Simulation summary

We ran r2SCAN on YCo4B in P6/mmm and found that its average Bader charge of Y is 1.67 e, its average Bader charge of Co is -0.29 e and its average Bader charge of B is -0.52 e. When atokite (Pd3Sn) is calculated with r2SCAN, the compression modulus is 167 GPa. We ran r2SCAN on orthorhombic AgInTeS4 in Imma, No. 74 and found that its B/G ratio is 3.33, its longitudinal speed of sound is 4.34 km/s, its speed of sound (transverse waves) is 2.01 km/s, its Debye sound velocity vD is 2.27 km/s, its Debye temperature θD is 235 K and its minimum lattice thermal conductivity is 0.56 W/m-K. We ran r2SCAN on orthorhombic LiYHfS4 in Imma, No. 74 and found that its avg. Bader vol. (Li) is 4.0 Å^3, its avg. Bader vol. (Y) is 14.2 Å^3, its avg. Bader vol. (Hf) is 12.3 Å^3 and its avg. Bader vol. (S) is 32.5 Å^3. When triclinic Rb2UO2Cl4·2H2O in P-1, No. 2 is calculated with r²SCAN shifted to the HSE06 gap, the index of refraction for a-polarized light (589 nm) is 1.64, the principal refractive index at 589 nm (49° from b) is 1.65 and the RI at 589 nm (36° from the c axis) is 1.67. When rhombohedral PbSn2I6 in R-3m, No. 166 is calculated with r²SCAN + spin-orbit coupling, the VB spin splitting is 0.00 meV, the α (VB spin splitting) is 0.00 eV Å, the conduction-band spin splitting is 0.00 meV and the conduction-band spin-splitting coefficient α is 0.00 eV Å. When monoclinic Ba2AuIn3 in Cm, No. 8 is calculated with r2SCAN, the average Bader charge of Ba is 1.21 e, the average Bader charge of Au is -1.15 e and the average Bader charge of In is -0.42 e. When orthorhombic Lu3TaO7 in C2221, No. 20 is calculated with r2SCAN, the G is 91.2 GPa, the Young's modulus is 230 GPa, the lateral contraction ratio ν is 0.26, the volumetric mass density is 9.68 g/cc, the bulk modulus under hydrostatic loading is 156 GPa and the elastic anisotropy index Aᵁ is 0.29. When tetragonal Rb2RhCl2F4 in I4/mmm, No. 139 is calculated with r2SCAN, the Rh local moment is 0.61 μB and the F local moment is 0.06 μB. When rhombohedral Cs2NaRh3F12 in R-3m, No. 166 is calculated with r2SCAN, the cell volume per atom is 16 Å3/atom. We ran r²SCAN+rVV10 on triclinic C13H12BrCl2NO5 in P-1, No. 2 and found that its hole band mass in a direction inclined at 4° to [100] is 4.6 m_e and its hole effective mass at 12° from [01−1] is 15 m_e. When tetragonal Sc3VO in P4/mmm, No. 123 is calculated with r2SCAN, the magnitude of CQ(O) is 1.69 MHz and the highest-frequency O NQR line is 0.508 MHz. When monoclinic K2LiVBr6 in C2/m, No. 12 is calculated with r²SCAN+U+rVV10, the average vanadium spin moment with its induced spin polarisation included is 2 μB. We ran r2SCAN on tetragonal Nb6RhZn in I4/mmm, No. 139 and found that its average Bader charge of Nb is 0.33 e, its average Bader charge of Rh is -1.50 e and its average Bader charge of Zn is -0.50 e. We ran r2SCAN on monoclinic MnTi4S8 in C2/m, No. 12 and found that its Mn 3d PDOS at EF (states/eV/Mn atom) is 0.11, its Ti 3d PDOS at EF (states/eV/Ti atom) is 0.77 and its S 3p PDOS at EF (states/eV/S atom) is 0.066. When PaCuPO in P4/nmm is calculated with r2SCAN, the ε2 at 0.5 eV excluding the intraband (Drude) term is 32, the ε2 at 0.75 eV excluding the intraband (Drude) term is 18, the ε2 at 1 eV excluding the intraband (Drude) term is 11, the ε2 at 1.25 eV excluding the intraband (Drude) term is 8.2, the ε2 at 1.5 eV excluding the intraband (Drude) term is 10 and the ε2 at 2 eV excluding the intraband (Drude) term is 15.